Computed values

crystal	space group	theory	remark	energy relative to the composition-weighted average of AlBNP and AlBNSb in their P3m1 forms [meV atom⁻¹]
trigonal Al₃B₃N₃SbP₂	P31m, No. 157	LDA	doubtful: it includes the strain energy of another functional's geometry	-5.488
trigonal Al₃B₃N₃Sb₂P	P31m, No. 157	vdW-DF3-opt2	-	-2.629